ordered In0.5Ga0.5Te, two-dimensional (2D) nanosheet, bilayer, parallel stacking, Te above a hollow site by PBE+D3(BJ) -> binding energy of the two layers 0.310 J/m²
cadmium dichloride, two-dimensional (2D) nanosheet, two monolayers stacked with a 180° twist, chlorine above cadmium by r2SCAN+D3(BJ) -> electron affinity 3.9 eV
MoSTe (R3m) by PBE+D3(BJ) -> hole mass (harmonic mean over directions) 0.886 m_e, shear modulus (Hill average) 40.64 GPa, Young's modulus (Hill average) 99.31 GPa, elastic constant C11 179.9 GPa, elastic constant C12 42.25 GPa, elastic constant C13 21.87 GPa
ordered NiPtGe0.5Si1.5 (Pm), m/n superlattice, m = 1, n = 1 by DFT (PBE) -> density of states within about 0.4 eV of the Fermi level 0.342 states/eV per atom
MoSSe, two-dimensional (2D) nanosheet, bilayer, 180° twist, S above a hollow site by PBE+D3(BJ) (remark: doubtful) -> ionization potential 4.5 eV
Nb2TiMoN4 (P-3m1), m/n superlattice, m = 2, n = 2 by DFT (PBEsol) -> volume 10 Å³/atom
ordered Cd0.5Zn0.25Hg0.25S0.5Se0.5 (R3m), m/n superlattice, m = 1, n = 1 by PET-OMAD-S (machine-learned potential) -> formation energy -0.5 eV/atom
Ti2Zr2SiGe (C2/m), 2 + 2 superlattice by DFT (PBEsol) -> density 5.961 g/cm³, mean distance to the nearest neighbour 2.634 Å, lattice constant a 9.927 Å, lattice constant b 3.815 Å, lattice constant c 11.15 Å, β of the conventional cell 90.05 °